PBEsol gives TaNbN2 (space group C2/m) a DOS near E_F (about ±0.2 eV) of 0.188 states/eV per atom.